compound & system & method & remark & nitrogen doping energy ΔE for film + NH3 → doped film + H2O [eV per N] \\
\hline
free-standing (111) slab of polar orthorhombic (Pca21) Hf0.5Zr0.5O2 with 6 cation layers & polar axis c, Hf and Zr in alternate planes, with 1 × (OH⁻ added on the positive face and H⁺ added on the negative face), doped with 2 N for O and 1 O vacancy per 45 Å² cell, dopants in the middle layers & r2SCAN+rVV10 & not checked against measurements & 3.211 \\